We ran DFT (PBEsol) on Zn substituting for Pd (site 2 of 3) in Ba2Pd4InSn3 (C222) (1 in 12) and found that its unit-cell edge length a is 6.665 Å, its lattice constant b is 6.677 Å, its unit cell dimension c is 10.69 Å, its average distance from the dopant site to its 4 nearest neighbors is 2.702 Å and its change in average atomic volume is 0.170 %. We ran DFT (PBEsol) on a Ga$_{\mathrm{Sn}}$ center (5-fold site) in Sr$_2$Rh$_4$Sn$_3$Sb (C222, no. 21) (1 of 9 replaced) and found that its density of states within about 0.4 eV of the Fermi energy is 0.533 states/eV per atom.